First-principles data

We ran PET-MAD-S 1.6 (machine-learned potential) on a (110)-oriented surface of orthorhombic Au2 In1 Mg3 (space group Pmc2₁, no. 26) (4.0 Å film) and found that its surface energy is 0.84 J/m².
When the (10-10) surface of Sc3CoIn3Ge2 (space group P-62m) (6.1 Å film) is calculated with r2SCAN, the work function is 3.86 eV.